crystal & case & functional & remark & result \\
\hline
2H-stacked WS2 (P63/mmc) in which iodine substitutes for 1% of the sulfur atoms (impurity density 3.7×10²⁰ cm⁻³) & bulk layered crystal, periodic array of neutral dopants, at the undoped r2SCAN+rVV10 lattice, no spin-orbit coupling & r2SCAN on r2SCAN+rVV10 geometries & not checked against measurements; its carriers are neither clearly free nor bound & ΔEV on doping (host-core aligned) -0.012 eV; remaining spectral weight at the top of the valence band 99 %; I character at the top of the valence band 0.1 % \\
Nb-doped α-Ga2O3 (space group R-3c), 1.56% Nb on the Ga sublattice, 6.5×10²⁰ cm⁻³ & periodic array of neutral dopants, at the undoped r2SCAN lattice, no spin-orbit coupling & TASK on r2SCAN geometries & not checked against measurements & ΔEV on doping (host-core aligned) -0.015 eV; remaining spectral weight at the top of the valence band 98 %; Nb character at the top of the valence band 0.1 %; VBM spin splitting (minority − majority) 0.002 eV; ΔEC on doping (host-core aligned) 0.053 eV; unfolded weight at the conduction band edge Ec 98 % \\